Q: What does LAK on r²SCAN geometries give for an O atom (bonded to 2 In and 2 Ga; 2.89 Å from the defect) at an O vacancy (charge +2; the missing O was bonded to 3 In and 1 Ga; nearest metals In at 1.7 Å, Ga at 2.5 Å, In at 2.5 Å, In at 2.6 Å and Zn at 3.0 Å) in amorphous InGaZnO4 of low density (5.53 g/cm³) (remark: such values missed their lab check; a learned potential made the glass; includes a lasting rearrangement of the glass)?
A: The ¹⁷O quadrupole coupling constant (C_Q) is 3.22 MHz.